Calculated properties

r²SCAN molecular dynamics gives one impact of a neutral 25 eV C atom on reconstructed, unterminated β-Si3N4(0001) slab (perpendicular impact, aimed 1.78 Å laterally from a N atom lying 0.8 Å beneath the top and 0.46 Å from a Si atom 1.9 Å beneath the top, 0 K slab) (remark: not checked against measurements; one trajectory, not a mean) a relaxed depth of the C that stays (below the host's highest atom, negative above it) of -1.2 Å, a number of the slab's bonds left broken (between the atoms that remain, after relaxing) of 4 and a number of new bonds in the slab (between the atoms that remain, after relaxing) of 1.